Simulation summary

* bare WC(0001), ending in W, ordered monolayer of the phosphonic acid C12H27O3P (R-PO(OH)2 → RPO3H* + ½ H2, R = dodecyl), 3.42 molecules per nm², 1 per cell: rev-vdW-DF2 (remark: this kind of calculation missed its lab check) monolayer thickness (top atom of the uncoated surface to top atom of the molecules, excluding H) 12.7 Å
* SiGe (F-43m) with 6.25% of the Si atoms replaced by Cd (1.5×10²¹ cm⁻³), ordered alloy, periodic array of neutral dopants, at the undoped r2SCAN lattice, no spin-orbit coupling: TASK on r2SCAN geometries (remark: the same calculation in HSE06 missed its lab check) Drude effective mass for an equal density of holes in the rigid bands of the undoped host 0.364 m_0, unscreened Drude plasma frequency of the pure host with equivalent rigid-band hole doping 3.33 eV
* cubic CdTe, Cd-site Ti (TiCd), net spin 1 μB at charge +1 and 2 μB at charge 0: r²SCAN (remark: this method missed its lab check) (0/1+) thermodynamic transition level above the valence band edge 0.67 eV, (0/1+) thermodynamic transition level below the conduction band edge 0.50 eV
* inward diffusion of Cl at the Sc-terminated ScSi(010) surface, axes c < a < b, 1.7 Cl atoms/nm², from its most stable site on the surface to that 2.15 to 4.3 Å deep: BEEF-vdW on rescaled rev-vdW-DF2 geometries (remark: not checked against measurements; the saddle leads to a state with a displaced host atom) zero-point-exclusive overall barrier height 5.90 eV
* short-circuited Ta(110)/wurtzite Ga$_{0.67}$Sc$_{0.33}$N(0001)/Ta(110) capacitor, 8 cation planes thick, ordered alloy with zigzag chains of the rarer cation, bcc Ta strained to fit the film, single domain, at the interface that the polarization points away from: r2SCAN+rVV10 (remark: not checked against measurements; the electrode is strained by up to 6.4%; an interface reacted) surface density of contacts between the film's Sc and the electrode's Ta 12.9 per nm², shortest distance from a film scandium atom to an electrode tantalum atom 2.89 Å, average length of interfacial contacts between Sc atoms of the film and Ta atoms of the electrode 3.19 Å
* Ni$_{2}$Al$_{3}$ (P-3m1, No. 164), Al-site Mo (MoAl), the lowest of the inequivalent sites: r²SCAN net Bader charge of molybdenum 0.37 e, Mo magnetic moment 0 μ_B, relaxation volume 3.0 Å³, minimum Mo-Ni distance 2.41 Å, minimum Mo-Al distance 2.77 Å
* zircon-type ZrSiO$_{4}$, Si-site P (PSi), net spin 1 μB at charge -2 and 0 μB at charge -3, in a metastable form at charge -3: DD-r2SCAN + one-dimensional multiphonon theory with HSE06 coupling (remark: one charge is never the lowest (negative U); a lower electronic state was found; the repulsion is overstated; such values missed their lab check badly, and real capture can be far faster) electron trapping cross-section at 300 K, direct multiphonon mechanism, trap charge -2 before capture 2.1e-23 cm²
* F-substituted cubic SrTiO$_{3}$ (Pm-3m) ([F] = 2.1×10²¹ cm⁻³, 4.17% of O sites), periodic array of neutral dopants, at the undoped r2SCAN lattice, no spin-orbit coupling: r²SCAN (remark: not checked against measurements; forms that distort the whole host were lower) doping-induced shift of the lowest VBM-derived level -0.483 eV, weight of the lowest split VBM level in the spectral function 10 %, doping shift ΔE$_{v}$ of the second-lowest-energy component of the split VB edge -0.362 eV, spectral weight carried by the second-lowest component of the split valence band maximum 12 %, doping-induced shift of the third-lowest level into which the valence band edge splits -0.073 eV, spectral weight of the third-lowest level of the split top of the valence band 41 %
* Cu (Fm-3m, No. 225), (100) cleavage through a layer of substitutional Ni on Cu sites, 3.92 Ni per nm² or 1 per 4 primitive cells of the plane, neutral cell, cut between atomic planes 1.79 Å apart: r²SCAN unrelaxed separation energy at an opening displacement of 0.25 Å 0.283 J/m^2, unrelaxed separation energy at an opening displacement of 0.45 Å 0.731 J/m^2, unrelaxed separation energy at an opening displacement of 0.57 Å 1.031 J/m^2, unrelaxed separation energy at an opening displacement of 0.65 Å 1.232 J/m^2, unrelaxed separation energy at an opening displacement of 0.9 Å 1.827 J/m^2, unrelaxed separation energy at an opening displacement of 1.4 Å 2.718 J/m^2
* YAG (Y$_{3}$Al$_{5}$O$_{12}$), Y-site vanadium: DD-RSH-CAM (remark: this method missed its lab check) highest stable charge state 2 e
* wurtzite GaN (P6$_{3}$mc, No. 186), As–As complex (AsN–AsN), charge +1, spin 1/2, about Cs symmetry, nucleus: N with 4 Ga at 1.92 to 1.96 Å, 3.32 Å from the atom with the most spin, mean of 2 alike: HSE p-orbital spin population in the atom's PAW sphere 0.040 electrons
* amorphous InGaZnO_x (In/Ga/Zn molar ratio 5/1/3), O atom (bonded to 3 In; 3.35 Å from the defect) at interstitial H (charge +1; as a hydroxyl; nearest metals Zn at 2.4 Å, Zn at 2.5 Å, Zn at 2.5 Å, In at 2.6 Å and In at 2.7 Å): r²SCAN (remark: not checked against measurements; a learned potential made the glass; the structure isn't a minimum in HSE06; includes a lasting rearrangement of the glass; without the cell's charged background, about 0.2 eV higher per unit of positive charge; with the core hole its sign may differ) initial-state oxygen 1s core-electron binding energy minus its mean value in the film without defects -0.20 eV, O 1s binding energy shift in the initial-state approximation, relative to the same atom without the defect 0.03 eV